When Fe2IrAl3 (P4/mmm) is calculated with mBEEF (remark: doubtful: it includes the strain energy of another functional's geometry), the formation energy is -0.59 eV per atom.
When ordered InSe₀.₅S₀.₅ (Pmn2₁, No. 31) is calculated with rVV10, the formation energy is -0.54 eV per atom.
When a (101̄1)-oriented RuCu₂Al₆ surface (P3̄m1, No. 164) (9.9 Å thick film) is calculated with PBEsol, the work function is 4.09 eV.
We ran HSE06 on a neutral Y vacancy (next to 10 Al, 2 Au, 3 Pd and 2 Y) in Y2PdAuAl4 (Amm2) (32-atom cell, from the pure elements) (remark: doubtful: it includes the strain energy of another functional's geometry) and found that its formation energy is 3.45 eV.
We ran LDA on a substitutional tin impurity at the antimony site (SnSb) (site 3 of 4) in Na₃InSb₂ (P2₁/c, No. 14) (1/16 substitution) (remark: doubtful: it includes the strain energy of another functional's geometry) and found that its substitution energy is 0.95 eV.
We ran HSE06 on a (112̄0)-oriented Ni₂Ag₂In₅Bi surface (P3m1, No. 156) (6.8 Å thick film) and found that its computed band gap is 0.00 eV.
When a substitutional zinc impurity at the copper site (Zn_Cu) (site 2 of 2) in Cu₃VS₂Te₂ (Cmm2, No. 35) (1/12 substitution) is calculated with r²SCAN+rVV10, the net spin moment of the cell is 1 μB and the largest spin moment on one atom is 0.679 μB.
We ran HSE06 on a (110)-oriented TiPdNiAl surface (F4̄3m, No. 216) (10.6 Å thick film) and found that its density of states within about 0.2 eV of the Fermi level is 0.483 states/eV per atom.
We ran rev-vdW-DF2 on a (010)-oriented Hg₂Zn₃Se₄Te surface (R3m, No. 160) (8.4 Å thick film) (remark: doubtful: it includes the strain energy of another functional's geometry) and found that its surface energy is 0.30 J/m².
We ran TASK on the neutral nickel vacancy (VNi) in Li₃SbNi₂O₆ (C2/m, No. 12) (36-atom supercell) and found that its net spin moment of the cell is 7.987 μB and its largest spin moment on one atom is 1.634 μB.
When a (111)-oriented L12 TaRh₃ surface (17.8 Å thick film) is calculated with PBEsol, the surface energy is 2.77 J/m².
We ran PBEsol on Lu₄S₅O₃ (Cm, No. 8) and found that its bulk modulus is 86 GPa.
We ran r²SCAN+D3(BJ)+SOC on ZrAu2Ga (Fm-3m) and found that its density of states within about 0.4 eV of the Fermi level is 0.322 states/eV per atom.
We ran r2SCAN on a (100)-oriented CaCu₂As₂ surface (P4/nmm, No. 129) (8.2 Å thick film) and found that its density of states within about 0.2 eV of the Fermi level is 0.496 states/eV per atom.
We ran r²SCAN+D3(BJ)-ATM on a (001)-oriented LaSeO₃F surface (P2₁/m, No. 11) (20.1 Å thick film) and found that its surface energy is 0.67 J/m².
When a (100)-oriented BaY₂NiO₅ surface (Immm, No. 71) (7.5 Å thick film) is calculated with r²SCAN+rVV10 (remark: not the ground state), the net magnetic moment is 0.22 μB per atom.
When ordered Sc₀.₂₅Ga₀.₇₅N (P4̄3m, No. 215) is calculated with PBEsol, the onset of strong absorption (10 per μm) is 3.479 eV, the reflectance at 589 nm is 21.74 %, the refractive index at 589 nm is 2.747, the extinction coefficient at 589 nm is 0.000, the refractive index at 193 nm is 2.198 and the extinction coefficient at 193 nm is 2.213.
When ZrSnS₃Se (Cm, No. 8) is calculated with TM, the density of states within about 0.4 eV of the Fermi level is 0.153 states/eV per atom.
We ran r²SCAN+SOC on a substitutional lutetium impurity at the gold site (Lu_Au) in A15 V₃Au (dopant: Lu, 25%) and found that its density of states within about 0.4 eV of the Fermi level is 1.220 states/eV per atom.
When a (100)-oriented RhAg₂F₈ surface (C2/m, No. 12) (14.5 Å thick film) is calculated with PBEsol, the work function is 7.02 eV.
We ran PBEsol on a neutral Zn vacancy (4-fold site) in Sr2Zn3InAl4 (P-4m2) (30-atom cell) and found that its density of states within about 0.4 eV of the Fermi level is 0.358 states/eV per atom.
When a (100)-oriented LiZnPO₄ surface (I4̄, No. 82) (9.5 Å thick film) is calculated with HSE06, the ionization potential is 8.85 eV.
When the (001) surface of Ru2Si (C2/m) (5.4 Å film) is calculated with HSE12s, the density of states within about 0.2 eV of the Fermi level is 0.502 states/eV per atom.
When a (100)-oriented Ba₂GaSe surface (Cmcm, No. 63) (9.4 Å thick film) is calculated with PET-OMAD-S (machine-learned potential), the surface energy is 0.53 J/m².